Computed values

compound; symmetry; case; theory; result
MgNiZn; Imma; at 6 GPa; PET-OMat-S (machine-learned potential); atomic volume 14 Å^3/atom
hexagonal NbTaN2; P-6, no. 174; uniaxial [0001] strain of -4.5%, laterally clamped; PET-OMAD-S (machine-learned potential); "total energy per atom referenced to zero strain 46.40 meV per atom; uniaxial normal stress (compression negative) -30.80 GPa"